{"formula": "wurtzite GaAs", "xc": "r²SCAN+rVV10", "bulk modulus [GPa]": 75, "experimental value": "GaAs (F-43m): bulk modulus 75.4 GPa (298 K, adiabatic)"}